Ag at the Σ17 (530)[001] symmetric tilt boundary in bcc Mo, A = 0.87 nm² per solute / r²SCAN (remark: only its sign was checked against measurements) / Rice-Wang change in work of separation per solute atom, solute left in its as-cleaved position (negative if embrittling) -0.64 eV / work of separation with solute minus that without, per area (solute not moved to another surface site after cleavage) -0.12 J m⁻²